DFT results

Formula; Space group; Case; Theory; Remark; Work function Φ [eV]
cubic molybdenum; Im3̄m; freestanding (110) thin film (t = 0.45 nm), 2 monolayers; r²SCAN; this method missed its lab check on elements' work functions; 4.46